Simulation summary

Crystal & Space group & System & Theory & V/N [Å³ per atom] \\
\hline
Ta2Ni5Pd5 & Pmmm, no. 47 & -2% [010] uniaxial strain & PET-OMat-S (machine-learned potential) & 13.7 \\